Calculated properties

Hg3Zn3S4Se2 [P3m1] / PBEsol / compression modulus 63 GPa
La2Al2S [R-3m] / PET-MAD-S 1.6 (machine-learned potential) / compression modulus 66 GPa
ordered In0.5Al0.5P0.5As0.5 [P2221] / r2SCAN / compression modulus 73 GPa
MgY2SiO6 [R-3] / PET-OMat-S (machine-learned potential) / compression modulus 156 GPa